Calculated properties

Task: estimate the DD-PBE0 on HSE06 geometries result for an iron–boron defect pair (Fe_{i}–B_{Si}) in Si (elemental silicon) (charge +1, spin 2, about Cs symmetry, nucleus: Fe with 1 B at 2.17 Å and 9 Si at 2.44 to 2.87 Å, part of the defect and with the most spin).
Answer: atomic spin population (Voronoi partitioning) 2.649 electrons